DFT results

PdRb2Te2 (space group Immm), +3% biaxial strain in the (001) plane by DFT-LDA => elastic strain energy 11.57 meV per atom, average in-plane stress (tensile positive) 1.936 GPa
BaCaO6Ti2 (space group P4/mmm), -1.5% biaxial strain in the (001) plane by rigid-ion Morse (force field) => elastic strain energy 4.573 meV per atom, average in-plane stress (tensile positive) -4.137 GPa
Li2N2O3S3 (space group C2), +2% uniaxial strain along [100] by DFT-LDA => elastic strain energy 0.992 meV per atom, σ (uniaxial, tension positive) 1.235 GPa
SnTe4Zr, two-dimensional crystal, -1% biaxial strain in its plane by MACE-MPA-0 (machine-learned potential) => elastic strain energy 1.389 meV per atom, mean normal membrane stress (tension positive) -0.448 N/m